DFT results

HgPH3 (space group P21/m, No. 11), isolated sheet, 2 layers | DFT (LDA) | calculated E_gap: 2.0 eV